CuRb$_5$O$_2$S in P4/mmm, no. 123, (201) facet by r²SCAN+rVV10 (remark: may be polar) -> surface energy per unit area 0.36 J m⁻²
BiSn$_2$Ba$_2$ in Cmmm, no. 65 by r²SCAN+rVV10, with independent particles -> thin-film extinction coefficient (k) at λ = 193 nm 1.91, 193 nm refractive index (RI) of the film 1.04
Sn$_2$Pb$_2$Nd$_5$ in Cmce, no. 64 by r²SCAN, with independent particles -> thin-film extinction coefficient (k) at λ = 193 nm 2.19, 193 nm refractive index (RI) of the film 0.89, layer thickness d (OD = 3, λ = 193 nm) 52 nm
SrTiN2 in P4/nmm, (001) surface by r2SCAN meta-GGA -> surface energy per unit area 0.75 J m⁻²
GaIn$_7$As$_8$ in F$\bar{4}$3m, no. 216 by r²SCAN+rVV10 -> bulk modulus B$_0$ 61 GPa
DySbTe$_3$ in R3m, no. 160 by r²SCAN+rVV10 -> phonon thermal conductivity κ$_{ph}$ in the direction where it is highest, from the Boltzmann equation with r2SCAN at 300 K 2.95 W m-1 K-1
FeMo$_4$B$_3$ in I4/mcm, no. 140, (103) facet by r2SCAN meta-GGA -> surface energy per unit area 3.35 J m⁻²
PtRb$_2$S$_2$ in Immm, no. 71 by r²SCAN+rVV10 -> Fröhlich polaron coupling constant α$_e$ of conduction-band electrons 2.30, large electron polaron binding energy 43.62 meV, electron large-polaron effective mass 1.307 m0, Fröhlich polaron coupling constant α$_h$ of valence-band holes 2.80, Fröhlich polaron binding energy for holes 54.0 meV, hole large-polaron effective mass 2.580 m0
ZnMg$_3$Sc$_4$ in P4/mmm, no. 123 by r2SCAN meta-GGA (remark: the magnetic order is undecided) -> maximum atomic magnetic moment μ$_{max}$ 0.24 μB, magnetization 0.00 T, magnitude of the spin polarization at the Fermi level 0.00 %, energy of the lowest non-ferromagnetic order relative to the ferromagnetic state 0.0 meV per magnetic atom
Sn$_4$Pd$_2$Pr in Cmcm, no. 63, (311) facet by r²SCAN+rVV10 -> workfunction 4.17 eV
CaMgZnAs2 in P3m1 by r²SCAN+rVV10 -> total magnetic moment per atom 0.00 μB/atom
Ag3ZnF6 in P21/c by HSE06 hybrid DFT -> calculated smallest valence-to-conduction band separation at the same k-point 1.65 eV
aluminium trifluoride in R$\bar{3}$c, no. 167, temperature: 300 by Boltzmann equation in PET-MAD, on a structure that the potential relaxed and DFT didn't -> Tr(κ$_L$)/3 at 300 K (BTE, ML interatomic potential) 19.59 W m-1 K-1, κ$_L$ along the highest-κ$_L$ direction (BTE, MLIP, 300 K) 24.36 W m-1 K-1, Boltzmann-transport lattice thermal conductivity κ$_l$ along the poorest-conducting direction at 300 K from a machine-learned force field 17.20 W m-1 K-1, ratio of maximum to minimum directional lattice thermal conductivity at 300 K from the Boltzmann transport equation with a machine learning interatomic potential 1.42, directionally averaged lattice thermal conductivity κ$_L$ of the isotopically pure crystal at 300 K from the phonon BTE with an ML potential 19.59 W m-1 K-1, mode-averaged relative phonon linewidth ⟨Γ/ω⟩ (MLFF + BTE, 300 K) 1.10 %; vs measured: AlF3 (phase not stated): thermal conductivity = 0.31 W/(m K) (cross-plane, 0.194-0.544 um film on sapphire)
ZnMgLi$_3$ in R3m, no. 160, (01$\bar{1}$5) facet by r2SCAN meta-GGA -> surface energy per unit area 0.67 J m⁻²
TiPr$_2$O$_5$ in Pnma, no. 62, (110) facet by r2SCAN meta-GGA -> surface energy per unit area 0.92 J m⁻²
magnesium hafnate in R$\bar{3}$, no. 148 by HSE06 hybrid DFT (remark: without LO-TO splitting) -> highest optical phonon frequency at Γ 676 1/cm
TaLaCa$_2$O$_6$ in Pc, no. 7, (010) facet by r2SCAN meta-GGA -> ionization potential (IP) 5.96 eV
Pd5Te2 in C2/m by r²SCAN, from the optical spectrum -> Drude plasma frequency 4.14 eV
Ga$_4$SbP$_3$ in P$\bar{4}$3m, no. 215 by HSE06 hybrid DFT -> total magnetic moment per atom 0.00 μB/atom
La3MgN in Pm-3m by DFT (PBEsol) -> total magnetic moment per atom 0.00 μB/atom
distrontium cerium oxide in Pbam, no. 55 by AMSET without the carriers' screening of phonons (r²SCAN's bands fitted to HSE06's, with spin-orbit coupling) -> POP share of the total electron scattering rate at 900 K (pure crystal) 90 %, thermoelectric power factor (PF) anisotropy ratio, best/worst axis, with electron doping optimised for the best axis (AMSET, T = 900 K) 40.9, AMSET power factor at 900 K and optimal electron doping along the most favourable axis 1.0 μW/(cm K²), AMSET n-type conductivity at 900 K for n = 10¹⁹ cm⁻³ 0.00 S/cm, electron drift mobility μ computed using AMSET at a carrier density of 10¹⁹ cm⁻³ and 900 K 0.0 cm² V⁻¹ s⁻¹
AlBe$_2$Ir$_2$ in P4/mbm, no. 127 by r²SCAN, intrinsic part, bands filled at 300 K -> collinear spin Hall conductivity from r2SCAN with spins parallel to the spin current 834 ħ/e S/cm, r2SCAN SHC 1116 ħ/e S/cm
chromium monoarsenide in P6$_3$/mmc, no. 194, (10$\bar{1}$0) facet by r2SCAN meta-GGA -> workfunction 5.29 eV
ZnMg$_2$As$_2$ in P3m1, no. 156, temperature: 900, carriers: electrons, doping: 19 by phonons at Γ and the response to a field (r²SCAN+rVV10) -> ε$_s$ (AMSET input) 24.7, effective POP energy 30 meV
Sc$_2$Ba$_2$O$_5$ in Ima2, no. 46, temperature: 300 by Boltzmann equation in r²SCAN -> Tr(κ$_L$)/3 at 300 K from DFT (r2SCAN) and the Boltzmann transport equation 3.20 W m-1 K-1, minimum over directions of the r2SCAN lattice thermal conductivity (LTC) at 300 K 2.70 W m-1 K-1, κ$_L$,max/κ$_L$,min (r2SCAN, 300 K) 1.42, mean phonon Γ/ω (r2SCAN, 300 K) 3.4 %, wave-like tunneling fraction of the lattice thermal conductivity at 300 K from the Boltzmann transport equation with r2SCAN 14.33 %
AlGe in P6$_3$/mmc, no. 194 by r2SCAN meta-GGA -> spin polarization P of the electric current (P < 0 for minority spin) 0.00 %, lowest plasma frequency ω$_p$ along any direction 4.11 eV, largest principal value of the plasma frequency tensor 10.44 eV, ρλ product 12.1 10⁻¹⁶ Ω m², resistivity times electron mean free path along the axis where the product is smallest 5.9 10⁻¹⁶ Ω m², ρλ figure of merit along the least favorable axis 25.4 10⁻¹⁶ Ω m²
RhPtTe$_3$ in R$\bar{3}$m, no. 166 by r²SCAN+D4 -> density ρ 9.56 g/cm3, signed distance to the hull of all other phases (positive above) 35 meV per atom, Fermi-level density of states 0.52 per eV per atom
Hg2ZnS3 in Cmc21 by r²SCAN+rVV10 -> density ρ 6.70 g/cm3, signed distance to the hull of all other phases (positive above) 32 meV per atom, cohesive energy (E$_{coh}$) 2.52 eV/atom
As2Te in P-3m1 by r²SCAN+D4 (remark: only rough, in a semimetal) -> second-highest principal plasma energy divided by the highest 1
AgAs$_3$ in R$\bar{3}$m, no. 166 by r²SCAN+rVV10 -> E$_{form}$ 0.18 eV/atom
CoFeB$_2$ in P2$_1$/m, no. 11 by r2SCAN meta-GGA -> bulk modulus B$_0$ 271 GPa
Ir$_2$Sc$_3$ in I4/mmm, no. 139 by r²SCAN+rVV10 -> density ρ 9.21 g/cm3, signed distance to the hull of all other phases (positive above) 60 meV per atom, cohesive energy (E$_{coh}$) 6.45 eV/atom, Fermi-level density of states 0.50 per eV per atom